compound	space group	case	method	remark	result
(11-20) ZnNiBe6 surface	R-3m	3.7 Å slab	r²SCAN	-	mean NN distance 2.172 Å; vertical distance between the film's topmost and bottommost nuclei 2.457 Å; shortest interatomic contact 2.105 Å
(11-20) AgAuSr surface	P-6m2	11.8 Å slab	PBEsol	doubtful	DOS within ~0.2 eV of E_F 0.285 states/eV per atom
GaZn2NO2	Cmc21	-	SevenNet-0 (machine-learned potential)	-	formation energy from the elements -1.1 eV/atom
AgPdLaMg	R3m	-	PET-OMAD-S (machine-learned potential)	without LO-TO splitting	ω_max(Γ) 254 1/cm
(11-20) ZnNiIrSr surface	R3m	4.2 Å slab	HSE06	-	calculated energy band gap 0.0 eV
Ga6SbAs5	P31m	neutral Ga(i), 36-atom cell, chemical potentials of the pure elements	SevenNet-0 (machine-learned potential)	-	formation energy E_f 1.5 eV
Ni2SrTeO6	R3	neutral V(Te), 40-atom simulation cell	r2SCAN+rVV10	doubtful: a label or description may not fit the structure that was computed	cell spin magnetic moment 2 μB; maximum local spin moment 1.685 μB
Cs2LiMnH6	P-3	-	PBEsol+DMFT	-	largest lasting magnetic moment of any d shell in the paramagnetic regime 2.245 μB; largest equal-time local magnetic moment of any d shell 2.521 μB